First-principles data

compound; symmetry; system; method; remark; result
water-induced In–P bond scission in aqueous In(OH)2(H2O)-PH2 (a molecular model of InP); -; hydrolytic cleavage in neat water with 6 additional explicit waters; PBE0-D3(BJ)/SMD//B3LYP-D4; "this method missed its lab check; the metal has fewer neighbors than in many solids, so may react far more easily than its film; the metal may hold too few waters; ωB97M-V's barriers on metals are below measured ones"; "Δ‡G at 25 °C (greatest increase from the reactants or any preceding local minimum) 79.3 kJ/mol; log10 k (Eyring, per bond, k in s⁻¹, 25 °C, pure water) -1.1"
reaction CO* → C* + O* on Si-terminated NiSi2(111) precovered with 7.8 CO per nm²; -; simulation cell of 1.15 nm² in the surface plane; r2SCAN+rVV10//rev-vdW-DF2; "the same calculation in rev-vdW-DF2 missed its lab check on clean surfaces' barriers; the surface itself rearranges; an adsorbed state may be short-lived; the layer has a lower arrangement that the search missed; the layer is metastable"; forward activation barrier from the adsorbed reactant 1.53 eV
an O vacancy with added H near the interface of amorphous Al2O3 on monolayer MoS2; -; 1.5 Å into the amorphous Al2O3 from interface 1; r2SCAN+rVV10; "one site in one model; shallow levels aren't counted; the passivant doesn't stay bonded at the defect; includes a wider rearrangement of the stack; its depth differs with its charge"; "most stable charge state for EF at the valence band maximum of monolayer MoS2 3 e; most stable charge state for EF at the CBM of single-layer MoS2 1 e"
Ti5Si3; P63/mcm; He migration by the interstitial mechanism, in the fastest direction, along [001]; PBEsol + harmonic transition-state theory on rescaled r2SCAN geometries and vibrations; not checked against measurements; "log₁₀[D(100 °C)/(m² s⁻¹)] -10.4; log₁₀[D(400 °C)/(m² s⁻¹)] -7.8; log₁₀[D(800 °C)/(m² s⁻¹)] -6.6; activation energy for diffusion from the Arrhenius slope at 400 °C 0.43 eV; common logarithm of the diffusion frequency factor D₀ in m²/s at 400 °C -4.6"
rock salt magnesium oxide; -; gallium–vacancy complex (GaMg–VMg), charge +1, spin 1, about C2v symmetry, nucleus: Mg with 6 O at 2.04 to 2.15 Å, 2.15 Å from the atom with the most spin, mean of 4 alike; r2SCAN on HSE06 geometries; the isotropic part lacks core polarization; "²⁵Mg isotropic hyperfine coupling constant 1.20 MHz; b(²⁵Mg) = (A∥ − a)/2 -0.06 MHz"
Cu2O; Pn-3m; Na on Cu's site next to interstitial H, charge +1, C1 symmetry, local vibrational mode: the 5th highest of 6, mostly of atoms other than the defect's H, in a phonon gap; r2SCAN; "its lab check passed, but had no case like this; the structure may be metastable in r2SCAN"; "H→D isotope shift of the defect's harmonic vibrational frequency -17.1 cm⁻¹; harmonic frequency ratio r = ω(H)/ω(D) for deuterium substitution of the defect's hydrogen 1.042; ¹⁶O → ¹⁸O isotope shift of the harmonic frequency for an O atom 0.98 Å from the defect H atom -16.6 cm⁻¹"
homogeneous gas reaction in which WH3Cl2 and SiH4 swap ligands to yield WH4Cl and SiH3Cl; -; -; ωB97X-D3(BJ); -; "R_W–Cl (reacting bond in reactant 1) 2.24 Å; first-reactant Mayer bond order for the W–Cl bond that undergoes reaction 1.19; Hirshfeld charge q_W in reactant 1 0.41 e; bond distance d(Si–H) (reactant 2, reacting bond) 1.48 Å; Si–H Mayer bond order in the second reactant (reacting bond) 0.96; Si Hirshfeld charge (reactant 2) 0.29 e"
amorphous Ga-Zn-O with Ga:Zn = 5:1; -; "Ga atom (bonded to 5 O; 3.91 Å from the defect) at an O vacancy with one H 3.9 Å away (charge +1; as H on metal; the missing O was bonded to 3 Ga; the metals nearest to the vacant site are Ga at 1.8 Å, Ga at 2.1 Å, Ga at 2.4 Å, Ga at 2.9 Å and Ga at 3.2 Å)"; r2SCAN; "such values missed their lab check; a learned potential made the glass; the sign means little, as η is near 1"; "C_Q (e²qQ/h) of ⁷¹Ga -19.5 MHz; EFG asymmetry parameter η 0.93"
the reaction (CH3)2NNH2* → N(CH3)2* + NH2* on Ru(0001) precovered with 1.9 (Cp) per nm²; -; 1.59 nm² cell; harmonic transition-state theory on rev-vdW-DF2; "this method missed its lab check on clean surfaces' barriers; may be too fast, as any rise to the separated fragments isn't counted"; "lg(k_fwd/s⁻¹) at 200 °C 9.8; lg(k_fwd/s⁻¹) at 300 °C 10.4; lg(k_fwd/s⁻¹) at 400 °C 10.8"
α-cristobalite SiO2(101) with 4.9 single silanols per nm²; -; "reaction O-Fe(C5H5)* + H2 → O-FeH* + CpH (co-reactant's ligand exchange; following O-H* + FeCp2 → O-Fe(C5H5)* + CpH; the grafted Fe is bonded to one O and one OH of the surface), 1.63 nm² cell"; r2SCAN+rVV10; -; Bader atomic charge Q(Fe) of the reacting atom in the transition-state structure 1.28 e
interstitial H in amorphous In-Sn-Zn oxide (In:Sn:Zn = 4:1:1); -; mean over samples; HSE06 (relaxed in HSE06) + transition-state theory with r2SCAN prefactors; "a learned potential made the glass; the activation energy is too high, to judge by measurements on In-Ga-Zn oxides"; activation energy of the defect diffusion coefficient, charge +1, 100–400 °C 1.22 eV
F/TiN(100) at a coverage of 2.8 atoms/nm² on the initially bare surface; -; recoil ejection of TiF from the surface, single 8.526 eV recoil event, entire TiF fragment knocked perpendicularly away from the surface, initially held by 5 Ti–N bonds with its Ti atom 1.82 Å lower than the highest atom, lateral cell area 0.71 nm², 0 K; r2SCAN molecular dynamics; -; net restoring force F acting on the recoiling TiF at 153.4 fs 0.35 eV/Å